DFT results

Calculations on Cs2Co2O5 in P63 with DFT-r2SCAN yield a maximum atomic magnetic moment μ$_{max}$ of 2.65 μ_B and a magnetization of 0.00 T.